Simulation summary

Compound & Space group & System & Theory & Calculated bandgap energy [eV] \\
\hline
Ga3Se2S & P3m1 & -1.5% biaxial strain in the (0001) plane & LDA & 1.2 \\
InSeCl7 & P1 & at 1 GPa & rev-vdW-DF2 & 2.6 \\
D019 Fe3Ga & - & +3% (0001) biaxial strain & r²SCAN & 0.0 \\
LiLaPd & P-62m & - & optPBE-vdW & 0.0 \\